We ran r²SCAN linear response on Mn3 Na1 S6 (P-3m1, #164) (transition: Curie) and found that its spin-wave stiffness by linear response is 315 meV Å².